At the r2SCAN (VASP, free layers: 2, k points: 12, layers: 4, spin orbit: False) level, O/Tc/Re/Tc(0001) at +1% strain shows a O adsorption energy at 1/4 ML of -3.84 eV and a upright O vibration at 1/4 ML of 515 cm⁻¹.

According to the mean of r2SCAN and BEEF-vdW, O* on +2.2%-strained Pd/Pd/Pt(111) has a O adsorption energy at 1/4 ML of -1.42 eV, a O adsorption energy from 1/4 to 1/2 ML of -0.83 eV, a O adsorption energy from 1/2 to 1 ML of 0.33 eV, a change in work function at 1/4 ML of 0.52 eV, a upright O vibration at 1/4 ML of 405 cm⁻¹ and an energy of swapping the top two layers under oxygen of 0.00 eV/atom.

At the the mean of r2SCAN and BEEF-vdW level, oxygen on a monolayer of Ir on Rh on Ir(111) at +1% strain shows a O adsorption energy at 1/4 ML of -1.76 eV, a change in work function at 1/4 ML of 0.15 eV and an energy of swapping the top two layers under oxygen of -0.18 eV/atom.

At the the mean of r2SCAN and BEEF-vdW level, adsorbed oxygen on a single-layer Pt skin on Ag(111) shows a O adsorption energy at 1/4 ML of -1.55 eV and an energy of swapping the top two layers under oxygen of 0.30 eV/atom.

According to r2SCAN (VASP, four layers), the -2%-strained Cu(1 ML)/Ir(111) surface with adsorbed oxygen has a O adsorption energy at 1/4 ML of -2.08 eV.

According to the mean of r2SCAN and BEEF-vdW, an oxygen adlayer on a Ta(110) slab strained by -1% has a O adsorption energy at 1/4 ML of -4.98 eV, a O adsorption energy from 1/4 to 1/2 ML of -4.80 eV, a O adsorption energy from 1/2 to 1 ML of -3.97 eV, a upright O vibration at 1/4 ML of 480 cm⁻¹ and an energy of swapping the top two layers under oxygen of 0.00 eV/atom.

At the BEEF-vdW (Quantum ESPRESSO, free layers: 2, k points: 12, layers: 4) level, O on Ru(0001) shows a O adsorption energy at 1/4 ML of -2.74 eV and a change in work function at 1/4 ML of 0.30 eV.

According to BEEF-vdW (VASP, free layers: 2, k points: 12, layers: 6, spin orbit: False), O/Re/Os/Re(0001) at -1% strain has a O adsorption energy at 1/4 ML of -3.40 eV and a upright O vibration at 1/4 ML of 533 cm⁻¹.

According to BEEF-vdW (VASP, free layers: 2, k points: 12, layers: 4), adsorbed oxygen on a single-layer Ta skin on Nb(110) has a O adsorption energy at 1/4 ML of -4.82 eV, a O adsorption energy from 1/4 to 1/2 ML of -4.57 eV and a O adsorption energy from 1/2 to 1 ML of -3.80 eV.

At the the mean of r2SCAN and BEEF-vdW level, an oxygen adlayer on an Y(0001) slab strained by +3% (remark: the structure didn't stay intact) shows a O adsorption energy at 1/4 ML of -6.50 eV, a O adsorption energy from 1/4 to 1/2 ML of -6.42 eV and an energy of swapping the top two layers under oxygen of 0.00 eV/atom.

At the HSE06 (our DFT code, free layers: 2, k points: 18, layers: 4) level, an oxygen adlayer on Hf(0001) with the second metal layer replaced by Nb shows a O adsorption energy at 1/4 ML of -6.49 eV.

At the r2SCAN (our DFT code, free layers: 2, k points: 12, layers: 4) level, O/Mo/W/Mo(110) at +2% strain shows a O adsorption energy at 1/4 ML of -4.50 eV and a O adsorption energy from 1/4 to 1/2 ML of -4.25 eV.

At the the mean of r2SCAN and BEEF-vdW level, the +4%-strained Ir(1 ML)/Pt(111) surface with adsorbed oxygen shows a O adsorption energy at 1/4 ML of -2.63 eV, a change in work function at 1/4 ML of -0.07 eV and an energy of swapping the top two layers under oxygen of 0.13 eV/atom.

At the the mean of r2SCAN and BEEF-vdW level, the +5.5%-strained Tc(1 ML)/Rh(111) surface with adsorbed oxygen shows a O adsorption energy at 1/4 ML of -4.02 eV, a O adsorption energy from 1/4 to 1/2 ML of -3.63 eV and an energy of swapping the top two layers under oxygen of 0.32 eV/atom.

At the the mean of r2SCAN and BEEF-vdW level, an oxygen adlayer on a Ni(111) slab strained by +5% shows a O adsorption energy at 1/4 ML of -2.58 eV, a O adsorption energy from 1/4 to 1/2 ML of -1.84 eV, a O adsorption energy from 1/2 to 1 ML of -0.49 eV and an energy of swapping the top two layers under oxygen of 0.00 eV/atom.

At the r2SCAN (VASP, four layers) level, oxygen on Cu(111) at +9% strain shows a O adsorption energy at 1/4 ML of -2.21 eV and a O adsorption energy from 1/4 to 1/2 ML of -1.13 eV.